Compound, Symmetry, System, experimental value, Functional, Remark, Result
cubic KVCl₆ (potassium vanadium chloride), No. 216, -, -, HSE06 hybrid DFT, -, calculated band gap 1.99 eV
cubic BaCaRuGaO₆, No. 216, -, -, SCAN, not the ground state; doubtful: it includes the strain energy of another functional's geometry, energy of formation -2.27 eV per atom
tetragonal Ru-Ni-Al compound RuNi₄Al₅, No. 123, +0.75% [001] uniaxial strain, -, r2SCAN meta-GGA, -, mean transverse strain -0.276 %
monoclinic Ag-Cu-Ni-Sn compound Ag₂Cu₃NiSn₂, No. 6, -, -, r2SCAN meta-GGA, -, volume 15.4 Å³ per atom
triclinic C₉H₅N, No. 2, under biaxial strain of +1.5% in the (001) plane, -, PBEsol+D3(BJ), -, calculated smallest direct gap 2.951 eV
orthorhombic Zr₂TaMoGe₂ (zirconium tantalum molybdenum germanide), No. 26, -, -, r2SCAN meta-GGA, -, energy of formation -0.73 eV per atom
monoclinic Li₄CdN₂ (lithium cadmium nitride), No. 12, under biaxial strain of -1.2% in the (0001) plane, -, MN15-L, -, onset of strong absorption (10 per μm) 2.174 eV; reflectance at 589 nm 29.42 %; refractive index at 589 nm 3.319; refractive index at 193 nm 1.348; extinction coefficient at 193 nm 1.133
MgCd4SeTe4, R3m, -, -, PET-OMat-S+D3(BJ) (machine-learned potential), -, energy of formation -0.47 eV per atom
trigonal K₂PdNiH₆ (potassium palladium nickel hydride), No. 164, -, -, DFT (PBEsol), -, elastic constant C33 182.7 GPa; elastic constant C44 5.99 GPa; Poisson's ratio (Hill average) 0.281
Ga4SbAs3, P63mc, -, "GaAs0.75Sb0.25 (alloy, F-43m): band gap = 1.08 eV (film, 300 K, photoemission)", r2SCAN meta-GGA, -, calculated smallest direct gap 0.495 eV
tetragonal ordered TiNi₂In₀.₅Ga₀.₅, No. 123, -, -, HSE06 hybrid DFT, doubtful: it relaxed to a cell whose proportions differ from the given one's by over 8%, density of states within about 0.2 eV of the Fermi level 0.575 states/eV per atom
tetragonal Hg₃WN₄ (mercury tungsten nitride), No. 121, +1% [001] uniaxial strain, -, r2SCAN meta-GGA, doubtful: a label or description may not fit the structure that was computed, longest distance from N to its first shell of neighbours 1.882 Å